With r2SCAN+rVV10, we obtain for SnWPt<sub>2</sub>S<sub>4</sub>Se<sub>4</sub> [No. 12] a mean interatomic distance between tin and its 6 nearest neighbouring atoms of 2.627 Å and a mean interatomic distance between tungsten and its 6 nearest neighbouring atoms of 2.432 Å. With DFT (PBEsol), we obtain for In<sub>2</sub>AlAsSb<sub>2</sub> [No. 156] (+2% biaxial (0001) strain at constant perpendicular cell length) (remark: without LO-TO splitting) a highest-frequency Γ mode without LO–TO splitting of 327 cm^-1.